Calculations on an O atom (bonded to 3 In; 2.95 Å from the defect) at interstitial H (charge -1; as H on metal; nearest metals Zn at 1.7 Å, In at 1.8 Å, In at 2.6 Å, In at 3.3 Å and Ga at 3.7 Å) in amorphous oxide with a metal composition of In:Ga:Zn = 3:2:1 with HSE06 on r2SCAN geometries (remark: such values missed their lab check; a learned potential made the glass; usually not the lowest form at this charge) yield a quadrupole coupling C_Q of ¹⁷O of 4.60 MHz.
With LAK on r2SCAN geometries, we obtain for an O atom (bonded to 2 In and 1 Zn; 3.83 Å from the defect) at an O vacancy holding one H (charge +1; as H on metal; the missing O was bonded to 3 In and 1 Zn; nearest metals In at 2.1 Å, In at 2.2 Å, Zn at 2.6 Å, In at 2.7 Å and Zn at 2.9 Å) in amorphous In-Ga-Zn oxide (In:Ga:Zn = 3:1:1) (remark: such values missed their lab check; a learned potential made the glass) a quadrupole coupling C_Q of ¹⁷O of 5.59 MHz.
With LAK on r2SCAN geometries, we obtain for an O atom (bonded to 3 In at 2.08 to 2.13 Å) in amorphous phase of InGaZnO4 (3 K/ps quench) (melt-quench model no. 6, without defects) (remark: such values missed their lab check; a learned potential made the glass) a quadrupole coupling C_Q of ¹⁷O of 4.11 MHz.
With LAK on r2SCAN geometries, we obtain for an O atom (bonded to 1 Ga and 2 Zn; 3.66 Å from the defect) at interstitial H (charge -1; as a hydroxyl; nearest metals Zn at 2.5 Å, Zn at 2.5 Å, In at 2.7 Å, Zn at 2.7 Å and Zn at 2.8 Å) in amorphous In-Ga-Zn oxide (In:Ga:Zn = 1:1:4) (remark: such values missed their lab check; a learned potential made the glass; metals trap two of the electrons, and in HSE06 such forms are almost never as stable as charge +1; includes a lasting rearrangement of the glass) a quadrupole coupling C_Q of ¹⁷O of 3.57 MHz.
With r2SCAN, we obtain for an O atom (bonded to 2 Ga and 1 Zn; 2.85 Å from the defect) at interstitial H (charge -1; as a hydroxyl; nearest metals Ga at 2.4 Å, Zn at 2.6 Å, Zn at 2.7 Å, Zn at 3.1 Å and Ga at 3.2 Å) in amorphous GaZnO_x (Ga/Zn = 2/1) (remark: such values missed their lab check; a learned potential made the glass; metals trap two of the electrons; the sign means little, as η is near 1) a quadrupole coupling C_Q of ¹⁷O of 4.88 MHz and a field-gradient asymmetry η of 0.90.
With LAK on r2SCAN geometries, we obtain for an O atom (bonded to 1 Ga and 2 Zn at 1.88 to 1.92 Å) in amorphous GaZnO_x (Ga/Zn = 1/1) (melt-quench model no. 6, without defects) (remark: such values missed their lab check; a learned potential made the glass) a quadrupole coupling C_Q of ¹⁷O of 4.15 MHz.
With r2SCAN, we obtain for an O atom (bonded to 1 In and 3 Zn; 3.78 Å from the defect) at interstitial H (charge +1; as a hydroxyl; nearest metals Zn at 2.3 Å, Zn at 2.4 Å, Zn at 2.5 Å, Zn at 2.6 Å and Zn at 3.1 Å) in amorphous InZnO_x (In/Zn = 1/5) (remark: such values missed their lab check; a learned potential made the glass) a quadrupole coupling C_Q of ¹⁷O of 1.59 MHz and a field-gradient asymmetry η of 0.79.
Calculations on an O atom (bonded to 1 In and 2 Ga; 3.59 Å from the defect) at interstitial H (charge -1; as a hydroxyl; nearest metals Ga at 2.2 Å, Ga at 2.3 Å, In at 2.7 Å, Ga at 3.3 Å and Ga at 3.6 Å) in amorphous InGaO_x (In/Ga = 1/5) with HSE06 on r2SCAN geometries (remark: such values missed their lab check; a learned potential made the glass; the structure isn't a minimum in HSE06; it may ionize in a larger cell; metals trap two of the electrons, and in HSE06 such forms are almost never as stable as charge +1) yield a quadrupole coupling C_Q of ¹⁷O of 5.53 MHz.
Calculations on an O atom (bonded to 3 In and 1 Ga; 3.90 Å from the defect) at an O vacancy (charge +2; the missing O was bonded to 2 In and 1 Ga; nearest metals Ga at 2.0 Å, In at 2.2 Å, In at 2.6 Å, In at 3.0 Å and Ga at 3.4 Å) in amorphous InGaO_x (In/Ga = 2/1) with LAK on r2SCAN geometries (remark: such values missed their lab check; a learned potential made the glass) yield a quadrupole coupling C_Q of ¹⁷O of -2.29 MHz.
With LAK on r2SCAN geometries, we obtain for an O atom (bonded to 2 In and 2 Zn; 2.74 Å from the defect) at an O vacancy holding one H (charge +1; as H on metal; the missing O was bonded to 3 In and 1 Zn; nearest metals Zn at 2.0 Å, In at 2.3 Å, In at 2.4 Å, In at 2.8 Å and In at 2.8 Å) in amorphous In-Ga-Zn oxide (In:Ga:Zn = 5:1:6) (remark: such values missed their lab check; a learned potential made the glass) a quadrupole coupling C_Q of ¹⁷O of 2.15 MHz.
With HSE06 on r2SCAN geometries, we obtain for an O atom (neighbours Ga at 1.82 Å (which has 4 O), In at 2.10 Å (4 O), In at 2.14 Å (5 O); 2.39 Å from the defect) at an O vacancy (charge 0; the missing O was bonded to 2 In and 1 Ga; nearest metals Ga at 1.6 Å, In at 1.8 Å, In at 2.5 Å, In at 3.3 Å and In at 3.5 Å) in amorphous oxide with a metal composition of In:Ga:Zn = 4:1:1 (remark: such values missed their lab check; a learned potential made the glass) a quadrupole coupling C_Q of ¹⁷O of 5.10 MHz and a field-gradient asymmetry η of 0.45.
With r2SCAN, we obtain for an O atom (bonded to 3 In and 1 Zn; 3.51 Å from the defect) at an O vacancy (charge 0; the missing O was bonded to 3 In; nearest metals In at 1.7 Å, In at 2.1 Å, In at 3.4 Å, In at 3.6 Å and In at 3.8 Å) in amorphous In-Zn oxide (In:Zn = 2:1) (remark: such values missed their lab check; a learned potential made the glass; it may ionize in a larger cell) a quadrupole coupling C_Q of ¹⁷O of 1.68 MHz and a field-gradient asymmetry η of 0.47.
With r2SCAN with semicore states, we obtain for an O atom (bonded to 3 In and 1 Zn at 2.14 to 2.44 Å) in amorphous InZnO_x (In/Zn = 5/1) (melt-quench model no. 4, without defects) (remark: such values missed their lab check; a learned potential made the glass) a quadrupole coupling C_Q of ¹⁷O of 3.56 MHz.
Calculations on an O atom (bonded to 2 In and 1 Zn; to 2 In, 1 Ga and 1 Zn without the defect; 3.52 Å from the defect) at interstitial H (charge +1; as a hydroxyl; nearest metals In at 2.6 Å, In at 2.7 Å, Ga at 2.7 Å, In at 2.8 Å and In at 3.0 Å) in amorphous oxide with a metal composition of In:Ga:Zn = 2:1:2 with r2SCAN (remark: such values missed their lab check; a learned potential made the glass) yield a quadrupole coupling C_Q of ¹⁷O of 3.70 MHz and a field-gradient asymmetry η of 0.79.
Calculations on an O atom (bonded to 3 Ga at 1.85 to 2.33 Å) in amorphous InGaO_x (In/Ga = 1/2) (melt-quench model no. 4, without defects) with LAK on r2SCAN geometries (remark: such values missed their lab check; a learned potential made the glass) yield a quadrupole coupling C_Q of ¹⁷O of 3.90 MHz.
With r2SCAN, we obtain for an O atom (bonded to 2 Ga and 1 Zn; to 2 Ga and 2 Zn without the defect; 2.46 Å from the defect) at an O vacancy (charge +2; the missing O was bonded to 2 Ga and 2 Zn; nearest metals Zn at 2.1 Å, Ga at 2.5 Å, Ga at 2.6 Å, Ga at 2.6 Å and Zn at 2.7 Å) in amorphous GaZnO_x (Ga/Zn = 1/2) (remark: such values missed their lab check; a learned potential made the glass) a quadrupole coupling C_Q of ¹⁷O of 4.89 MHz and a field-gradient asymmetry η of 0.18.
With r2SCAN, we obtain for an O atom (bonded to 3 Ga; to 4 Ga without the defect; 3.62 Å from the defect) at an O vacancy (charge +2; the missing O was bonded to 2 Ga; nearest metals Ga at 2.5 Å, Ga at 2.9 Å, Ga at 3.2 Å, Ga at 3.4 Å and Ga at 3.6 Å) in amorphous Ga2O3 (remark: such values missed their lab check; a learned potential made the glass; includes a lasting rearrangement of the glass) a quadrupole coupling C_Q of ¹⁷O of 6.45 MHz and a field-gradient asymmetry η of 0.36.
With LAK on r2SCAN geometries, we obtain for an O atom (bonded to 4 Zn; 3.84 Å from the defect) at an O vacancy with one H 2.1 Å away (charge -1; as H on metal; the missing O was bonded to 1 Ga and 3 Zn; the metals nearest to the vacant site are Ga at 1.5 Å, Zn at 1.7 Å, Zn at 1.8 Å, Zn at 2.0 Å and Zn at 3.3 Å) in amorphous In-Ga-Zn oxide (In:Ga:Zn = 1:1:2) (remark: such values missed their lab check; a learned potential made the glass; it may ionize in a larger cell; metals trap two of the electrons, and in HSE06 such forms are almost never as stable as charge +1) a quadrupole coupling C_Q of ¹⁷O of 2.63 MHz.
Calculations on an O atom (bonded to 4 Zn; 3.05 Å from the defect) at an O vacancy (charge 0; the missing O was bonded to 5 Zn; nearest metals Zn at 1.9 Å, Zn at 2.0 Å, Zn at 2.1 Å, Zn at 2.4 Å and Zn at 2.6 Å) in amorphous GaZnO_x (Ga/Zn = 1/5) with r2SCAN (remark: such values missed their lab check; a learned potential made the glass) yield a quadrupole coupling C_Q of ¹⁷O of -2.69 MHz and a field-gradient asymmetry η of 0.72.
With r2SCAN, we obtain for an O atom (bonded to 2 Ga and 1 Zn; 3.50 Å from the defect) at interstitial H (charge -1; as a hydroxyl; nearest metals Ga at 2.5 Å, In at 2.7 Å, Ga at 2.9 Å, In at 2.9 Å and Ga at 3.1 Å) in amorphous oxide with a metal composition of In:Ga:Zn = 2:3:1 (remark: such values missed their lab check; a learned potential made the glass; metals trap two of the electrons, and in HSE06 such forms are almost never as stable as charge +1) a quadrupole coupling C_Q of ¹⁷O of 6.15 MHz and a field-gradient asymmetry η of 0.56.
With r2SCAN, we obtain for an O atom (bonded to 2 In and 2 Zn; 3.15 Å from the defect) at interstitial H (charge -1; as a hydroxyl; nearest metals Zn at 2.3 Å, In at 2.4 Å, Zn at 2.5 Å, Zn at 2.6 Å and In at 3.1 Å) in amorphous InZnO_x (In/Zn = 1/2) (remark: such values missed their lab check; a learned potential made the glass; it may ionize in a larger cell; metals trap two of the electrons, and in HSE06 such forms are almost never as stable as charge +1; includes a lasting rearrangement of the glass; the sign means little, as η is near 1) a quadrupole coupling C_Q of ¹⁷O of 2.28 MHz and a field-gradient asymmetry η of 0.98.
With LAK on r2SCAN geometries, we obtain for an O atom (bonded to 4 Zn at 1.88 to 2.00 Å) in amorphous In-Zn oxide (In:Zn = 1:3) (defect-free, quenched sample 6) (remark: such values missed their lab check; a learned potential made the glass) a quadrupole coupling C_Q of ¹⁷O of 1.58 MHz.
Calculations on an O atom (bonded to 2 In, 1 Ga and 1 Zn at 1.87 to 2.34 Å) in amorphous oxide with a metal composition of In:Ga:Zn = 1:3:2 (melt-quench model no. 6, without defects) with r2SCAN with semicore states (remark: such values missed their lab check; a learned potential made the glass; the sign means little, as η is near 1) yield a quadrupole coupling C_Q of ¹⁷O of 2.39 MHz.
With HSE06 on r2SCAN geometries, we obtain for an O atom (bonded to 3 Ga and 1 Zn; 2.63 Å from the defect) at interstitial H (charge +1; as a hydroxyl; nearest metals Ga at 2.3 Å, Zn at 2.3 Å, Ga at 2.6 Å, Ga at 2.7 Å and Ga at 2.8 Å) in amorphous GaZnO_x (Ga/Zn = 5/1) (remark: such values missed their lab check; a learned potential made the glass; includes a lasting rearrangement of the glass; the sign means little, as η is near 1) a quadrupole coupling C_Q of ¹⁷O of -3.38 MHz.